DFT results

formula	space group	method	result
NiAs-type PtSb(21-30) slab	-	r2SCAN meta-GGA	surface energy 0.72 J/m2
Dy3O6Sb	I2_13, No. 199	r2SCAN meta-GGA	shear modulus 52 GPa; Young's modulus 137 GPa
AlAs2Y	I-42d, No. 122	HSE06+D3	formation energy -0.88 eV/atom
KPd2	Cmcm, No. 63	r2SCAN meta-GGA	formation energy -0.06 eV/atom
Hf8Si15Ti25	I422, No. 97	r2SCAN meta-GGA	density 6.43 g/cm³; energy above competing phases 86 meV/atom; cohesive energy 5.58 eV/atom; states at Fermi level 0.54 per eV per atom
BaHLuO2	P3_1, No. 144	HSEsol	formation energy -2.59 eV/atom
Mg17Sb4Te11	Imm2, No. 44	r2SCAN+rVV10	magnetic moment 0.00 μB/atom
Na26Nb7O32Sc	P1, No. 1	r2SCAN meta-GGA	density 3.73 g/cm³; energy above competing phases 35 meV/atom; cohesive energy 4.89 eV/atom